## InGaZnO4 (amorphous), O atom (neighbours Ga at 1.81 Å (which has 4 O), Ga at 1.86 Å (4 O), In at 2.23 Å (6 O); 2.62 Å from the defect) at an O vacancy (charge +2; the missing O was bonded to 1 In, 1 Ga and 2 Zn; nearest metals Zn at 1.9 Å, Ga at 2.1 Å, Zn at 2.5 Å, In at 3.0 Å and Ga at 3.1 Å)
r2SCAN results
remark: not checked against measurements; a learned potential made the glass; without the cell's charged background, about 0.2 eV higher per unit of positive charge; with the core hole its sign may differ
initial-state O 1s core-level binding energy shift relative to the O average in the defect-free film: 0.43 eV
ΔEB(O 1s, initial state) with respect to the same site in the defect-free cell: 0.70 eV

## amorphous In-Ga-Zn oxide (In:Ga:Zn = 1:2:1), O atom (neighbours Ga at 1.85 Å (which has 4 O), Ga at 1.87 Å (4 O), Zn at 1.99 Å (3 O); 2.55 Å from the defect) at an O vacancy (charge 0; the missing O was bonded to 1 In, 2 Ga and 1 Zn; nearest metals In at 1.4 Å, Ga at 1.8 Å, Zn at 2.5 Å, Ga at 2.5 Å and Ga at 3.5 Å)
r2SCAN results
remark: not checked against measurements; a learned potential made the glass; with the core hole its sign may differ
initial-state O 1s core-level binding energy shift relative to the O average in the defect-free film: 0.39 eV
ΔEB(O 1s, initial state) with respect to the same site in the defect-free cell: 0.53 eV

## amorphous In-Ga oxide (In:Ga = 3:1), O atom (bonded to 4 In; 3.75 Å from the defect) at interstitial H (charge -1; as H on metal; nearest metals In at 1.8 Å, In at 1.9 Å, Ga at 2.8 Å, Ga at 3.0 Å and Ga at 3.7 Å)
r2SCAN results
remark: not checked against measurements; a learned potential made the glass; usually not the lowest form at this charge; without the cell's charged background, about 0.2 eV higher per unit of positive charge; with the core hole its sign may differ
initial-state O 1s core-level binding energy shift relative to the O average in the defect-free film: -0.39 eV
ΔEB(O 1s, initial state) with respect to the same site in the defect-free cell: 0.08 eV

## amorphous phase of In-Ga-Zn-O with 4:2:3 cation stoichiometry, O atom (bonded to 3 In; 2.61 Å from the defect) at an O vacancy holding two H (charge 0; as two H on metals; the missing O was bonded to 4 In; nearest metals In at 2.1 Å, In at 2.2 Å, In at 2.6 Å, In at 2.6 Å and In at 3.3 Å)
r2SCAN results
remark: not checked against measurements; a learned potential made the glass; with the core hole its sign may differ
initial-state O 1s core-level binding energy shift relative to the O average in the defect-free film: -0.35 eV
ΔEB(O 1s, initial state) with respect to the same site in the defect-free cell: 0.32 eV

## amorphous phase of In-Ga-Zn-O with 2:1:3 cation stoichiometry, O atom (bonded to 3 In and 1 Zn; 3.04 Å from the defect) at an O vacancy (charge +2; the missing O was bonded to 1 In and 2 Zn; nearest metals Zn at 2.2 Å, Zn at 2.3 Å, In at 2.4 Å, Zn at 3.1 Å and In at 3.1 Å)
r2SCAN results
remark: not checked against measurements; a learned potential made the glass; without the cell's charged background, about 0.2 eV higher per unit of positive charge; with the core hole its sign may differ
initial-state O 1s core-level binding energy shift relative to the O average in the defect-free film: 0.64 eV
ΔEB(O 1s, initial state) with respect to the same site in the defect-free cell: 0.75 eV

## amorphous phase of In-Ga-Zn-O with 3:1:1 cation stoichiometry, O atom (bonded to 3 In and 1 Ga; 2.60 Å from the defect) at an O vacancy holding one H (charge -1; as H on metal; the missing O was bonded to 3 In and 1 Ga; nearest metals Ga at 1.4 Å, In at 2.0 Å, In at 2.5 Å, In at 3.6 Å and Ga at 3.9 Å)
r2SCAN results
remark: not checked against measurements; a learned potential made the glass; metals trap two of the electrons, and in HSE06 such forms are almost never as stable as charge +1; without the cell's charged background, about 0.2 eV higher per unit of positive charge; with the core hole its sign may differ
initial-state O 1s core-level binding energy shift relative to the O average in the defect-free film: 0.16 eV
ΔEB(O 1s, initial state) with respect to the same site in the defect-free cell: 0.13 eV